crystal	space group	system	theory	density of states N(E) averaged over approximately E$_F$ ± 0.2 eV [states/eV per atom]
monoclinic NbTe2	C2/m	(010) surface, 5.4 Å film	PBEsol	0.700
Ni$_2$PI(010)	No. 8	slab thickness = 5.6 Å	LDA	0.690
orthorhombic NiSi(001)	No. 62	slab thickness = 8.4 Å	LDA	0.486
CaMoS$_2$Cl	No. 119	-	PBE	0.548